Calculated properties

the gas-phase dissociative ionization e⁻ + Rh(NMe2)3 → Rh(NMe2)2 + NMe2⁺ + 2 e⁻; r2SCAN-D4//ωB97X-D3(BJ) (remark: not checked against measurements; a ground state's spin is unsure; the ion is taken intact, though it has a lower isomer); Eth (thermochemical, 0 K): 11.16 eV
gas-phase dissociative electron attachment e⁻ + Zn(OH)(hfac) → Zn(OH) + hfac⁻, hfac: hexafluoroacetylacetonato; ωB97M-V//ωB97X-D3(BJ) (remark: not checked against measurements); Eth (thermochemical, 0 K): 0.26 eV
gas-phase ion-pair formation e⁻ + MoPhF5 → MoPhF4⁺ (rearranged) + F⁻ + e⁻; r2SCAN-D4//ωB97X-D3(BJ) (remark: not checked against measurements; a ground state's spin is unsure); Eth (thermochemical, 0 K): 8.99 eV
gas-phase dissociative ionization e⁻ + Sn(iPr)(NMe2) → Sn(NMe2) + iPr⁺ + 2 e⁻; ωB97M-V//ωB97X-D3(BJ) (remark: not checked against measurements); Eth (thermochemical, 0 K): 9.31 eV
gas-phase dissociative ionization e⁻ + SH(NEtMe) → SH + NEtMe⁺ (rearranged) + 2 e⁻; PBE0-D3(BJ)//ωB97X-D3(BJ) (remark: not checked against measurements); Eth (thermochemical, 0 K): 7.69 eV
I⁻ formation from gaseous TeI3 by electron-induced ion-pair dissociation, leaving TeI2⁺; CCSD(T)//ωB97X-D3(BJ) (remark: not checked against measurements); Eth (thermochemical, 0 K): 5.71 eV
gas-phase dissociative electron attachment e⁻ + TaCl5(SMe2) → TaCl4(SMe2)⁻ + Cl; B2GP-PLYP-D3(BJ)//ωB97X-D3(BJ) (remark: not checked against measurements); Eth (thermochemical, 0 K): 2.15 eV
the gas-phase dissociative ionization e⁻ + SiMe3(NMe2) → SiMe2(NMe2)⁺ + CH3 + 2 e⁻; PBE0-D3(BJ)//ωB97X-D3(BJ) (remark: not checked against measurements); Eth (thermochemical, 0 K): 9.18 eV
gas-phase dissociative electron attachment e⁻ + MeOH → OCH3 + H⁻, parent molecule: methanol; B2GP-PLYP-D3(BJ)//ωB97X-D3(BJ) (remark: not checked against measurements); Eth (thermochemical, 0 K): 3.82 eV
gas-phase dissociative ionization e⁻ + MoCl2(PMe3)2 → MoCl2(PMe3) + PMe3⁺ + 2 e⁻; r2SCAN-D4//ωB97X-D3(BJ) (remark: not checked against measurements; a ground state's spin is unsure); Eth (thermochemical, 0 K): 8.98 eV
gas-phase dissociative ionization e⁻ + Ru(Me-amd)(CO)2 → Ru(CO)2⁺ + Me-amd + 2 e⁻, Me-amd: N,N'-dimethylacetamidinato; B2GP-PLYP-D3(BJ)//ωB97X-D3(BJ) (remark: not checked against measurements); Eth (thermochemical, 0 K): 11.85 eV
gas-phase dissociative ionization e⁻ + MoCl3(OMe) → MoCl3 + OCH3⁺ (rearranged) + 2 e⁻; CCSD(T)//ωB97X-D3(BJ) (remark: not checked against measurements); Eth (thermochemical, 0 K): 10.49 eV
the gas-phase dissociative electron attachment e⁻ + MoCl4(OEt) → MoCl3(OEt)⁻ + Cl; B2GP-PLYP-D3(BJ)//ωB97X-D3(BJ) (remark: not checked against measurements); Eth (thermochemical, 0 K): 0.32 eV
gas-phase dissociative electron attachment e⁻ + SiH2(SiMe3) → SiH(SiMe3)⁻ + H; PBE0-D3(BJ)//ωB97X-D3(BJ) (remark: not checked against measurements); Eth (thermochemical, 0 K): 1.63 eV
gas-phase ion-pair formation e⁻ + MoCpBr2 → MoBr2⁻ + Cp⁺ + e⁻; ωB97M-V//ωB97X-D3(BJ) (remark: not checked against measurements); Eth (thermochemical, 0 K): 9.57 eV
gas-phase dissociative ionization e⁻ + SiMe2(OSiH3) → SiMe(OSiH3) + CH3⁺ + 2 e⁻; r2SCAN-D4//ωB97X-D3(BJ) (remark: not checked against measurements); Eth (thermochemical, 0 K): 12.58 eV